Calculations on LaZn (Cmcm) with r²SCAN yield a perceptual lightness L* of 85, an a* of 0.00, a colour coordinate b* of 2 and a chroma in the CIE L*a*b* colour space of 2.